DFT results

Cu (Fm-3m), solute Mo on the (100) surface, unreconstructed, with the step along [011], on the vicinal (9 -1 1) surface with terraces 11.4 Å wide, one Mo per 7.6 Å of step, with Mo in place of a top-layer Cu atom at the step's foot
functional: r2SCAN+rVV10 on rescaled PBEsol geometries
remark: relaxed with another moment than this method's
Mo site moment, m(Mo): 1.7 μB